First-principles data

Q: What does r2SCAN+rVV10 with HSE06 band edges give for a bilayer with LaOBr on top of WSi2N4 (remark: this method failed a lab check: barrier for holes)?
A: The valence band offset (WSi2N4 relative to LaOBr) is 2.25 eV.

Q: What does r2SCAN+rVV10 with HSE06 band edges give for a bilayer with MoSeTe on top of GaS (remark: this method failed a lab check: barrier for holes)?
A: The valence band offset (GaS relative to MoSeTe) is -1.82 eV.

Task: estimate the r2SCAN+rVV10 with HSE06 band edges result for WTeS on WSeTe (remark: this method failed a lab check: barrier for holes).
Answer: valence band offset (WSeTe relative to WTeS) 1.28 eV

Q: What does r2SCAN+rVV10 with HSE06 band edges give for a bilayer with YOI on top of MoTe2 (remark: this method failed a lab check: barrier for holes)?
A: The valence band offset (MoTe2 relative to YOI) is 1.83 eV.